Calculated properties

formula  space group  case  theory  remark  result
VNb$_{2}$TaC$_{2}$  P3m1  (11-20) slab, 6.1 Å slab  DFT (PBEsol)  -  E$_{surf}$ 3.49 J/m^2
Ru$_{3}$Mn$_{3}$V$_{2}$  R3m  neutral Ru vacancy defect (site 2 of 3), 32-atom host supercell  r2SCAN meta-GGA  doubtful  N(E) within ~0.4 eV of E$_{F}$ 0.824 states/eV per atom; spin polarization P close to the Fermi level 0.80 %; net spin magnetisation per cell 41.98 μB; largest on-site spin moment 3.844 μB
CuAu$_{2}$Sc$_{3}$  P4/mmm  (101) slab, 9.4 Å slab  MACE-MPA-0 (machine-learned potential)  -  E$_{surf}$ 1.33 J/m^2
Zn$_{5}$Mg$_{2}$O$_{7}$  Imm2  Cu at the Zn position (site 1 of 3), 1 of 10 replaced  RS-DDH  -  theoretical max. energy gap near E$_{F}$ 3.641 eV; theoretical occupied-unoccupied gap 3.641 eV; net spin magnetisation per cell 1 μB; largest on-site spin moment 0.767 μB
PdPb$_{2}$Cl$_{6}$  P2$_{1}$/c  (001) slab, 8.1 Å slab  HISS+SOC  -  theoretical VBM–CBM gap 3.82 eV
Zr12In2BiSb  Fm-3  -  PET-OMAD-S (machine-learned potential)  -  G$_{Hill}$ 35.36 GPa; Young's modulus (Voigt–Reuss–Hill average) 94.44 GPa; highest phonon frequency at q = 0 for the cell used in the calculation 207.8 cm⁻¹; energy of mixing ΔE$_{mix}$ (reference states: Zr$_{6}$InBi and Zr$_{6}$InSb, both in space group Pm-3) -1.384 meV atom⁻¹; VRH Poisson's ratio 0.336; longitudinal wave velocity of the polycrystalline aggregate 4.244 km/s
CsKNaUCl6  F-43m  -  HSE06 hybrid DFT  -  theoretical VBM–CBM gap 2.36 eV
InFe$_{4}$Zr$_{3}$  C2/m  -  HSE06 hybrid DFT  -  N(E) within ~0.4 eV of E$_{F}$ 0.382 states/eV per atom
CdMgTe$_{2}$  R3m  (11-20) slab, 9.2 Å slab  mBEEF  -  theoretical min. direct gap 2.362 eV
NiMgSi  I4/mmm  neutral Si antisite on the Mg site, 30-atom host supercell  DFT (PBEsol)  -  N(E) within ~0.4 eV of E$_{F}$ 0.469 states/eV per atom
B2 ScZn  Pm-3m  neutral Zn vacancy, 32-atom cell  DFT-LDA  -  N(E) within ~0.4 eV of E$_{F}$ 0.981 states/eV per atom
Sc$_{3}$As$_{2}$S  C2/c  -  PET-OMat-S (machine-learned potential)  -  Θ$_{D}$ (elastic) 432.4 K